{"formula": "initially bare Cu(111), then modified (added I: 1.5 per nm²)", "case": "recoil ejection of CuI from the surface, kick along the outward normal to the group CuI as a whole with ligands that it shared with its neighbours, which has 9 Cu-Cu and 2 I-Cu bonds to the surface and whose Cu lies 2.22 Å below the highest atom, 0.66 nm² cell at 0 K, one trajectory after a recoil of 5.343 eV", "xc": "r²SCAN molecular dynamics", "Δz of CuI at 23.72 fs [Å]": 0.540, "Δz of CuI at 48.87 fs [Å]": 1.07, "Δz of CuI at 75.71 fs [Å]": 1.57, "Δz of CuI at 105.79 fs [Å]": 2.06, "Δz of CuI at 141.14 fs [Å]": 2.54, "Δz of CuI at 188.97 fs [Å]": 3.06}